Q: What does hybrid DFT (HSE06) give for a hydrogen-on-selenium substitution (HSe) in ordered Mg$_{0.125}$Zn$_{0.875}$Se [F$\bar{4}$3m] (ordered-alloy host, Wyckoff position 16e, coordinated by 3 Zn and 1 Mg (mean bond length 2.47 Å), elemental reservoirs) (remark: not checked against measurements)?
A: The formation energy ΔE$_f$ with the Fermi level at the center of the bandgap is 2.71 eV, the energetically most favorable charge state, Fermi level halfway between VBM and CBM is 1 e, the defect formation energy at the valence band maximum (q = +1) is 1.46 eV and the defect formation energy at the valence band maximum (q = -1) is 5.67 eV.

Task: estimate the rev-vdW-DF2 with HSE06 band edges result for interstitial titanium (Ti$_{\mathrm{i}}$) in cubic CdTe (μ$_i$ = μ$_i$(pure element) for every species) (remark: a lower state may be missing; not checked against measurements).
Answer: formation energy ΔE$_f$ with the Fermi level at the center of the bandgap 1.25 eV and energetically most favorable charge state, Fermi level halfway between VBM and CBM 2 e

Task: estimate the rev-vdW-DF2 with HSE06 band edges result for a vanadium-on-gallium substitution in ordered Ga$_{0.75}$Al$_{0.25}$P [P$\bar{4}$3m] (ordered compound, μ$_i$ set to the pure elements) (remark: not checked against measurements).
Answer: formation energy ΔE$_f$ with the Fermi level at the center of the bandgap 1.22 eV and energetically most favorable charge state, Fermi level halfway between VBM and CBM 0.00 e

Task: estimate the rev-vdW-DF2 with HSE06 band edges result for interstitial lithium (Li$_{\mathrm{i}}$) in B$_4$C [Cm] (μ$_i$ = μ$_i$(pure element) for every species) (remark: a lower state may be missing; not checked against measurements).
Answer: formation energy ΔE$_f$ with the Fermi level at the center of the bandgap 0.81 eV and energetically most favorable charge state, Fermi level halfway between VBM and CBM 1 e

Q: What does r²SCAN with HSE06 band edges give for interstitial silicon (Si$_{\mathrm{i}}$) in BN [F$\bar{4}$3m] (optimal growth conditions for doping, Si at 0 eV on a chemical-potential scale where the pure element is 0) (remark: a lower state may be missing; the guest may have taken a host atom's site; not checked against measurements)?
A: The formation energy ΔE$_f$ with the Fermi level at the center of the bandgap is 13.05 eV.

Q: What does r²SCAN with HSE06 band edges give for interstitial sodium (Na$_{\mathrm{i}}$) in ordered Mg$_{0.5}$Zn$_{0.5}$O [Pmc2$_1$] (ordered compound, μ$_i$ set to the pure elements) (remark: a lower state may be missing; not checked against measurements)?
A: The formation energy ΔE$_f$ with the Fermi level at the center of the bandgap is 0.18 eV and the energetically most favorable charge state, Fermi level halfway between VBM and CBM is 1 e.

Q: What does r²SCAN with HSE06 band edges give for Ag on Si's site in Si2CN4 [Aea2] (with the pure elements as reservoirs) (remark: not converged with the cell's size; not checked against measurements)?
A: The formation energy ΔE$_f$ with the Fermi level at the center of the bandgap is 7.66 eV and the energetically most favorable charge state, Fermi level halfway between VBM and CBM is -2 e.

Q: What does r²SCAN with HSE06 band edges give for Pd on Al's site in luzonite Ga3AlAs4 [P-43m] (an ordered alloy, in the growth that favours it most, with chemical potentials relative to the elements of -0.75 eV for Pd and -1.11 eV for Al) (remark: not checked against measurements)?
A: The formation energy ΔE$_f$ with the Fermi level at the center of the bandgap is 2.01 eV.